DFT results

orthorhombic SrRu$_{2}$FeSn$_{6}$ [Cmcm]
functional: PBE
lattice parameter along the a axis: 8.131 Å
unit-cell edge length b: 25.98 Å
c: 4.379 Å

triclinic MgNi$_{6}$O$_{8}$ [P$\bar{1}$]
functional: PBE+U
lattice parameter along the a axis: 6.473 Å
unit-cell edge length b: 6.499 Å
c: 6.507 Å